Simulation summary

We ran r²SCAN+rVV10 on Hg3SnTe2F6 [C2/m] and found that its average electron effective mass is 0.49 m_0. When CsTcF6 [R-3m] is calculated with DFT (r2SCAN), the average electron effective mass is 12.00 m_0. We ran r²SCAN+rVV10 on CsSrAsCl6 [P312] and found that its average electron effective mass is 1.90 m_0. We ran r²SCAN+rVV10 on Tl2SeS2 [Cmc2_1] and found that its average electron effective mass is 0.30 m_0. We ran DFT (r2SCAN) on Sm2SCl4 [C2/c] and found that its average electron effective mass is 1.70 m_0. When C7H5N5 [P2_1/m] is calculated with r²SCAN+rVV10, the average electron effective mass is 6.80 m_0. When alpha-AgI3O8 is calculated with DFT (r2SCAN), the average electron effective mass is 1.30 m_0. When hauerite (MnS2) is calculated with DFT (r2SCAN), the average electron effective mass is 2.80 m_0. We ran r²SCAN+rVV10 on LiCa2Br5 [Cmcm] and found that its average electron effective mass is 1.40 m_0. When NaYRuH6 [F-43m] is calculated with DFT (r2SCAN), the average electron effective mass is 0.68 m_0. We ran r²SCAN+rVV10 on (H3O)Al(H5O2)F5·2H2O [Pc] and found that its average electron effective mass is 0.54 m_0. We ran DFT (r2SCAN) on KNd(SO4)2 [P2_1/c] and found that its average electron effective mass is 15.00 m_0. We ran DFT (r2SCAN) on LiAgO2 [P4_2/mmc] and found that its average electron effective mass is 0.69 m_0. When RbAuPSe2S [C2/m] is calculated with r²SCAN+rVV10, the average electron effective mass is 0.37 m_0. When Li2TbSbSe4 [P2/m] is calculated with DFT (r2SCAN), the average electron effective mass is 0.35 m_0. When CH5FO4PSc [P2_12_12_1] is calculated with r²SCAN+rVV10, the average electron effective mass is 7.10 m_0.